DFT results

We ran r2SCAN+rVV10 on the band of the Si-C stretch of CH3 bonded to Si (mixed with the motion of the slab's own bonds; 8 modes per cell) on α-cristobalite SiO2(101) with 4.9 Si-CH3 per nm² (1.6 nm² cell) (remark: such values missed their lab check in r2SCAN+rVV10; less sure, as it couples to atoms that were held) and found that its harmonic band position averaged over modes with intensities as weights is 772 cm-1 and its harmonic band position after H → D exchange is 696 cm-1.
We ran LAK on r2SCAN geometries on an O atom (bonded to 2 Ga and 1 Zn; 3.26 Å from the defect) at an O vacancy (charge 0; the missing O was bonded to 1 In and 2 Zn; nearest metals Zn at 1.9 Å, In at 1.9 Å, Zn at 2.3 Å, Ga at 2.8 Å and Ga at 3.0 Å) in InGaZnO$_{4}$ in the amorphous state (remark: such values missed their lab check; a learned potential made the glass) and found that its NQCC C_Q for ¹⁷O is 5.85 MHz.